formula  space group  system  functional  remark  result
CdCrF6  R-3  Ag substituting for Cd, 1 in 4  r²SCAN  -  cell spin magnetic moment 7 μ_B; largest single-site spin moment (m_max) 1.722 μ_B
monoclinic Ga4Al3P2As5  Cm  neutral vacancy on the arsenic sublattice (V(As)) (site 5 of 5), simulation box of 42 atoms  r²SCAN  -  cell spin magnetic moment 1 μ_B; largest single-site spin moment (m_max) 0.171 μ_B
monoclinic CrPO4F  C2/c  neutral native phosphorus interstitial (P(i)), simulation box of 28 atoms  LDA  -  cell spin magnetic moment 13 μ_B; largest single-site spin moment (m_max) 3.932 μ_B
rhombohedral perovskite LaAlO3  -  tantalum replacing lanthanum (Ta(La)), 1 of 8 replaced  PBEsol  -  cell spin magnetic moment 2 μ_B
hexagonal Mg3BN3  P6_3/mmc  molybdenum replacing magnesium (Mo(Mg)) (4-fold site), 1 of 24 replaced  r²SCAN  -  cell spin magnetic moment 2 μ_B
M-type GdTaO4  -  hafnium replacing gadolinium (Hf(Gd)), 1 of 4 replaced  PBEsol+SOC  -  cell spin magnetic moment 19.92 μ_B; largest single-site spin moment (m_max) 6.670 μ_B; largest magnitude of the atomic orbital moment μL 0.149 μ_B
Li2PtF6  P42/mnm  neutral Pt vacancy, 36-atom cell  r²SCAN  -  cell spin magnetic moment 4 μ_B; largest single-site spin moment (m_max) 0.498 μ_B
trigonal Mg3Cd3Se4Te2  P3m1  neutral magnesium antisite on the selenium site (Mg(Se)) (site 2 of 4), simulation box of 48 atoms  LDA  doubtful  cell spin magnetic moment 0.202 μ_B; largest single-site spin moment (m_max) 0.007 μ_B
orthorhombic KCuHfS3  Cmcm  niobium replacing hafnium (Nb(Hf)), 1 of 6 replaced  AM05  -  cell spin magnetic moment 0.998 μ_B; largest single-site spin moment (m_max) 0.673 μ_B
scheelite-type BaWO4  -  zirconium replacing tungsten (Zr(W)), 1 of 8 replaced  OFR2  -  cell spin magnetic moment 2.003 μ_B; largest single-site spin moment (m_max) 0.362 μ_B
wolframite InTaO4  P2/c  zinc replacing indium (Zn(In)), 25% Zn-doped  HSE06  -  cell spin magnetic moment 1 μ_B; largest single-site spin moment (m_max) 0.289 μ_B
hexagonal GaTe  P63/mmc  Fe substituting for Te, 1 in 16  r2SCAN+rVV10  doubtful: the moment doesn't fit the electron count, so bands are partly filled on this k-mesh  cell spin magnetic moment 3.626 μ_B; largest single-site spin moment (m_max) 3.332 μ_B
tetragonal HfTiN2O  I4mm  vanadium replacing titanium, 1 of 5 replaced  r²SCAN  -  cell spin magnetic moment 1 μ_B; largest single-site spin moment (m_max) 0.881 μ_B
cubic K2RuBr6  Fm-3m  sulfur replacing bromine (S(Br)), 1 of 24 replaced  HSE06  -  cell spin magnetic moment 7 μ_B; largest single-site spin moment (m_max) 1.645 μ_B
rhombohedral BiFeO3  R3c  indium replacing iron (In(Fe)), 1 of 8 replaced  r²SCAN  -  cell spin magnetic moment 5 μ_B; largest single-site spin moment (m_max) 3.915 μ_B
tetragonal Al2TeSe4  I4/m  chlorine replacing selenium (Cl(Se)), 1 of 16 replaced  LMBJ  -  cell spin magnetic moment 1 μ_B; largest single-site spin moment (m_max) 0.418 μ_B
tetragonal Cd3Zn3S4Se2  P-4m2  neutral vacancy on the zinc sublattice (V(Zn)) (next to 4 S), simulation box of 24 atoms  rev-vdW-DF2  doubtful: the moment doesn't fit the electron count, so bands are partly filled on this k-mesh  cell spin magnetic moment 0.724 μ_B; largest single-site spin moment (m_max) 0.100 μ_B
zinc-blende InP  F-43m  Fe substituting for In, 1 in 16  r²SCAN  -  cell spin magnetic moment 5 μ_B; largest single-site spin moment (m_max) 3.604 μ_B
orthorhombic HfPtSi  Pnma  iron replacing platinum (Fe(Pt)), 1 of 8 replaced  r2SCAN+rVV10  -  cell spin magnetic moment 1.963 μ_B; largest single-site spin moment (m_max) 2.150 μ_B
β-KP2SbSe6  P2_1  neutral selenium antisite on the antimony site (Se(Sb)), simulation box of 40 atoms  PBEsol  -  cell spin magnetic moment 1 μ_B; largest single-site spin moment (m_max) 0.224 μ_B
3C-GaP  -  silver replacing gallium (Ag(Ga)), 1 of 27 replaced  PBEsol  doubtful: the moment doesn't fit the electron count, so bands are partly filled on this k-mesh  cell spin magnetic moment 0.750 μ_B; largest single-site spin moment (m_max) 0.079 μ_B
monoclinic In2GaAl3P6  Pm  germanium replacing indium (Ge(In)) (site 2 of 2), 1 of 4 replaced  HSE06  doubtful  cell spin magnetic moment 0.000 μ_B; largest single-site spin moment (m_max) 0.000 μ_B
L10 NiPt  P4/mmm  Mo substituting for Pt, 1 in 16  PBEsol  doubtful: two programs disagree under PBEsol  cell spin magnetic moment 7.649 μ_B
tetragonal Y2Sc5InN8  P4/mmm  neutral vacancy on the scandium sublattice (V(Sc)) (site 1 of 2), simulation box of 32 atoms  optB86b-vdW  doubtful: the moment doesn't fit the electron count, so bands are partly filled on this k-mesh  cell spin magnetic moment 0.766 μ_B; largest single-site spin moment (m_max) 0.082 μ_B
Ca2Ga2O5  Ima2  Ge substituting for O (4-fold site), 1 in 20  optPBE-vdW  -  cell spin magnetic moment 2 μ_B; largest single-site spin moment (m_max) 0.680 μ_B
orthorhombic BaMnF4  Cmc2_1  chromium replacing manganese (Cr(Mn)), 1 of 4 replaced  HSE06  not the ground state  cell spin magnetic moment 19 μ_B; largest single-site spin moment (m_max) 4.434 μ_B
RbTe  Pbam  Ca substituting for Rb, 1 in 16  r²SCAN  -  cell spin magnetic moment 1 μ_B; largest single-site spin moment (m_max) 0.172 μ_B
1T-PtS2  P-3m1  Fe substituting for Pt, 1 in 9  r2SCAN+rVV10  doubtful: the moment doesn't fit the electron count, so bands are partly filled on this k-mesh  cell spin magnetic moment 1.465 μ_B; largest single-site spin moment (m_max) 1.447 μ_B
In2B5N7  Cm  Cd substituting for In (site 2 of 2), 16.7% Cd  revPBE0  doubtful  cell spin magnetic moment 0.000 μ_B; largest single-site spin moment (m_max) 0.149 μ_B
Y2Sc4InN7  R-3m  neutral Y vacancy, 42-atom cell  PBEsol  doubtful: the moment doesn't fit the electron count, so bands are partly filled on this k-mesh  cell spin magnetic moment 1.654 μ_B; largest single-site spin moment (m_max) 0.331 μ_B
trigonal Hf4ZrS9Se  P3m1  neutral native hafnium interstitial (Hf(i)), simulation box of 60 atoms  DD-RSH-CAM  doubtful  cell spin magnetic moment 0.500 μ_B; largest single-site spin moment (m_max) 0.051 μ_B
orthorhombic AgGaS2  -  antimony replacing sulfur (Sb(S)) (site 2 of 2), 1 of 16 replaced  optB88-vdW  -  cell spin magnetic moment 0.998 μ_B; largest single-site spin moment (m_max) 0.220 μ_B